Computed values

According to a mean-field microkinetic model on optB88-vdW//rev-vdW-DF2 (worse than guessing on published processes), thermal ALD of Mo on Mo(110) from Mo(PhMe)2, then HI, then H2 (doses: 10 Pa for 2 s then 100 Pa for 10 s then 100 Pa for 10 s, with 5 s purges) (remark: this model missed its lab check; the model has no sink for the precursor's carbon, so any that stays limits growth; no growth of Mo, with solid MoC favoured; that may be false, as this functional puts deposition too far uphill; not yet steady) has a net growth per cycle (GPC) of Mo at 100 °C of 0.00 atoms/nm².